Calculated properties

1. sigma-9 (221)[1-10] symmetric tilt grain boundary in bcc Mo containing Sn, one solute per 0.89 nm² of GB, occupying the most loosely packed Mo site: r²SCAN (remark: this method missed its lab check) segregation energy ΔE_seg from a bulk Mo substitutional site (negative if bound) -1.15 eV